DFT results

Task: estimate the RPBE//rev-vdW-DF2 result for the reaction Ti(CH3)Cl* → TiCl* + CH3* on Si-terminated C49-TiSi2(021) (axes a < c < b) (remark: the barrier may be too low, as DFT didn't follow the whole path).
Answer: activation barrier from the adsorbed reactant 0.05 eV

Task: estimate the optB88-vdW//rev-vdW-DF2 result for the reaction SiH3F* → SiH2F* + H* on Si-terminated tetragonal WSi2(112) (remark: the same calculation in rev-vdW-DF2 missed its lab check).
Answer: activation barrier from the adsorbed reactant 0.35 eV and energy of the transition state relative to the gas-phase reactant 0.03 eV

Q: What does RPBE//rev-vdW-DF2 give for the surface reaction Al(CH3CH(CH2)CH3)2Cl(ads) → Al(CH3CH(CH2)CH3)2(ads) + Cl(ads) on Al3Ti(110) with Al termination?
A: The activation barrier from the adsorbed reactant is 0.34 eV and the energy of the transition state relative to the gas-phase reactant is 0.36 eV.

Q: What does RPBE//rev-vdW-DF2 give for the decomposition of adsorbed IrCl to Ir and Cl adatoms on Ir(111) precovered with 9.7 × 10¹⁴ O atoms/cm² (cell cross-section 1.03 nm^2) (remark: the layer rearranges into a higher form than its reference, and a lower one may exist; the barrier may be too high, as the path starts above the reactants' lowest state; the saddle has no imaginary mode on a rigid slab; the search may have missed a lower arrangement of the layer)?
A: The activation barrier from the adsorbed reactant is 2.62 eV and the reverse activation barrier from the separately adsorbed products is 1.75 eV.

Task: estimate the rev-vdW-DF2 result for the reaction Ni(tmeda)Cl2* → Ni(CH3N(CH3)CH2CHN(CH3)CH3)Cl2* + H* on Al/Ni-terminated NiAl(110) (tmeda: tetramethylethylenediamine) (remark: this method missed its lab check).
Answer: activation barrier from the adsorbed reactant 2.16 eV and energy of the transition state relative to the gas-phase reactant 0.55 eV

Q: What does optB88-vdW//rev-vdW-DF2 give for the reaction Ru(cyclo[CH2CHCHCHCHCH])(PhEt)* → Ru(PhEt)* + cyclo[CH2CHCHCHCHCH]* on Ru(0001) (PhEt: ethylbenzene) (remark: the same calculation in rev-vdW-DF2 missed its lab check; the saddle has no imaginary mode on a rigid slab; the barrier may be far too high, as the path may not begin at the reactant's lowest pose; DFT didn't follow the whole path)?
A: The activation barrier from the adsorbed reactant is 1.00 eV.

Q: What does rev-vdW-DF2 give for the reaction CH2CHCH* → C2H2* + CH2* on Si-terminated MnP-type RhSi(011) (axes b < a < c) (remark: this method missed its lab check)?
A: The activation barrier from the adsorbed reactant is 1.68 eV.

Q: What does optB88-vdW//rev-vdW-DF2 give for CH3C(CH2)OH(ads) → CH3C(CH)OH(ads) + H(ads) on Si-terminated CoSi2(111) (remark: the same calculation in rev-vdW-DF2 missed its lab check)?
A: The activation barrier from the adsorbed reactant is 0.62 eV and the energy of the transition state relative to the gas-phase reactant is -0.19 eV.

Q: What does RPBE//rev-vdW-DF2 give for the decomposition of adsorbed MoF to Mo and F adatoms on Mo(110) precovered with 8.9 × 10¹⁴ C atoms/cm² (cell cross-section 1.12 nm^2) (remark: the surface itself rearranges; the layer rearranges into a higher form than its reference, and a lower one may exist; the layer has a lower arrangement that the search missed; the barrier may be too high, as the path starts above the reactants' lowest state; may include a further rebuilding of the surface; the barrier may be too low, as DFT didn't follow the whole path)?
A: The activation barrier from the adsorbed reactant is 0.96 eV.

Task: estimate the r²SCAN+rVV10//rev-vdW-DF2 result for the reaction CH2C(CH2)OH* → CH2C(CH2)O* + H* on Cu(111) (remark: the same calculation in rev-vdW-DF2 missed its lab check).
Answer: activation barrier from the adsorbed reactant 0.88 eV

Q: What does RPBE//rev-vdW-DF2 give for the reaction HCl* → Cl* + H* on W(110) (remark: the saddle is mainly another motion than the bond's breaking)?
A: The activation barrier from the adsorbed reactant is 0.01 eV and the energy of the transition state relative to the gas-phase reactant is 0.08 eV.

Task: estimate the optB88-vdW//rev-vdW-DF2 result for MoOBr4(ads) → MoBr4(ads) + O(ads) on Si-terminated Mo3Si(110) (remark: the same calculation in rev-vdW-DF2 missed its lab check).
Answer: activation barrier from the adsorbed reactant 0.48 eV and energy of the transition state relative to the gas-phase reactant -3.32 eV

Q: What does r²SCAN+rVV10//rev-vdW-DF2 give for the reaction Ru(chd)(CO)2* → Ru(chd)(CO)* + CO* on Al-terminated RuAl(100) (chd: 1,3-cyclohexadiene) (remark: the same calculation in rev-vdW-DF2 missed its lab check)?
A: The activation barrier from the adsorbed reactant is 1.80 eV.

Q: What does rev-vdW-DF2 give for the reaction CH3C* → CH2C* + H* on Si-terminated NiSi2(111) (remark: this method missed its lab check)?
A: The activation barrier from the adsorbed reactant is 0.97 eV.

Q: What does rev-vdW-DF2 give for CH3N(C)CH3* → CH3N(C)CH2* + H* on Al/Co-terminated CoAl(110) (remark: this method missed its lab check)?
A: The activation barrier from the adsorbed reactant is 1.37 eV.

Q: What does rev-vdW-DF2 give for the reaction Al(CH3CH(CH2)CH3)* → Al* + CH3CH(CH2)CH3* on Al-terminated γ-TiAl(110) (remark: this method missed its lab check)?
A: The activation barrier from the adsorbed reactant is 1.23 eV.

Q: What does optB88-vdW//rev-vdW-DF2 give for CH3NC(CH3)NCH* → CH3NC(CH3)NC* + H* on Al/Rh-terminated RhAl(110) (remark: the same calculation in rev-vdW-DF2 missed its lab check)?
A: The activation barrier from the adsorbed reactant is 0.97 eV.

Task: estimate the rev-vdW-DF2 result for the reaction AlH(Me-amd)* → Al(Me-amd)* + H* on Rh(111) (Me-amd: N,N'-dimethylacetamidinate) (remark: this method missed its lab check).
Answer: activation barrier from the adsorbed reactant 0.05 eV

Q: What does rev-vdW-DF2 give for PO* → O* + P* on Al/Sc-terminated Al3Sc(111) (remark: this method missed its lab check; the saddle has no imaginary mode on a rigid slab)?
A: The activation barrier from the adsorbed reactant is 0.26 eV.

Task: estimate the r²SCAN+rVV10//rev-vdW-DF2 result for the splitting of adsorbed SiF3I into adsorbed SiF3 and one iodine adatom on the silicon-terminated (10-11) plane of hexagonal MoSi2 (remark: the same calculation in rev-vdW-DF2 missed its lab check).
Answer: activation barrier from the adsorbed reactant 0.42 eV and energy of the transition state relative to the gas-phase reactant 0.04 eV

Q: What does r²SCAN+rVV10//rev-vdW-DF2 give for the elementary step AlH(CH3)Cl* + * → AlH(CH3)* + Cl* on θ-CuAl2(001) with Al termination (remark: the same calculation in rev-vdW-DF2 missed its lab check)?
A: The activation barrier from the adsorbed reactant is 0.37 eV and the energy of the transition state relative to the gas-phase reactant is -1.58 eV.

Q: What does r²SCAN+rVV10//rev-vdW-DF2 give for the reaction SiCl3CH3* → SiCl2CH3* + Cl* on Si-terminated ZrSi2(021) (axes c < a < b) (remark: the same calculation in rev-vdW-DF2 missed its lab check; DFT didn't follow the whole path)?
A: The activation barrier from the adsorbed reactant is 0.36 eV and the energy of the transition state relative to the gas-phase reactant is -0.05 eV.

Q: What does optB88-vdW//rev-vdW-DF2 give for (CH3)3CN(ads) → CH3C(CH2)(CH3)N(ads) + H(ads) on Si-terminated TaSi2(10-12) (remark: the same calculation in rev-vdW-DF2 missed its lab check; the surface itself rearranges)?
A: The activation barrier from the adsorbed reactant is 1.68 eV.

Q: What does rev-vdW-DF2 give for cyclo[CH2CH2CH2CH2CH]* → cyclo[CH2CH2CH2CHCH]* + H* on Si-terminated PtSi(011) (b < a < c) (remark: this method missed its lab check)?
A: The activation barrier from the adsorbed reactant is 1.20 eV.

Task: estimate the r²SCAN+rVV10//rev-vdW-DF2 result for the surface reaction BC(ads) → B(ads) + C(ads) on NbSi2(10-12) with Si termination (remark: the same calculation in rev-vdW-DF2 missed its lab check; the saddle has no imaginary mode on a rigid slab; the surface itself rearranges; the barrier may be too low, as DFT didn't follow the whole path).
Answer: activation barrier from the adsorbed reactant 1.48 eV

Q: What does rev-vdW-DF2 give for CH3NH* -> CH2NH* + H* on IrSi(011) with Si termination, in the b < a < c setting (remark: this method missed its lab check)?
A: The activation barrier from the adsorbed reactant is 0.80 eV.

Task: estimate the r²SCAN+rVV10//rev-vdW-DF2 result for the reaction chain-C6* → 2 CCC* on Ni/Si-terminated NiSi(111) (chain-C6: a chain of bare carbon atoms) (remark: the same calculation in rev-vdW-DF2 missed its lab check; the surface itself rearranges; the barrier may be too low, as DFT didn't follow the whole path).
Answer: activation barrier from the adsorbed reactant 1.67 eV

Q: What does r²SCAN+rVV10//rev-vdW-DF2 give for the reaction SiH2OC(CH3)(CHC(CH3)(O))* → acac* + SiH2* on Co/Si-terminated CoSi(100) (acac: acetylacetonate) (remark: the same calculation in rev-vdW-DF2 missed its lab check; the slab's lower magnetic state isn't used; further bonds break past the saddle)?
A: The activation barrier from the adsorbed reactant is 1.15 eV.

Task: estimate the optB88-vdW//rev-vdW-DF2 result for the reaction iPr-dad* → CH3CH(CH2)NCHCHNCH(CH3)CH3* + H* on Ni-terminated δ-Ni2Si(100) (axes b < a < c) (iPr-dad: 1,4-diisopropyl-1,4-diazabutadiene) (remark: the same calculation in rev-vdW-DF2 missed its lab check).
Answer: activation barrier from the adsorbed reactant 1.15 eV and energy of the transition state relative to the gas-phase reactant -1.48 eV

Task: estimate the RPBE//rev-vdW-DF2 result for the reaction HfN* → Hf* + N* on Hf/N-terminated HfN(100) (remark: the program warned about an electronic state).
Answer: activation barrier from the adsorbed reactant 3.19 eV

Task: estimate the r²SCAN+rVV10//rev-vdW-DF2 result for the reaction RuH(PF3)* → RuH* + PF3* on Ru/Si-terminated CsCl-type RuSi(110) (remark: the same calculation in rev-vdW-DF2 missed its lab check).
Answer: activation barrier from the adsorbed reactant 1.20 eV

Q: What does RPBE//rev-vdW-DF2 give for the surface reaction CH3O_ads → HCHO_ads + H_ads on single-crystal Ni(111)?
A: The activation barrier from the adsorbed reactant is 1.00 eV.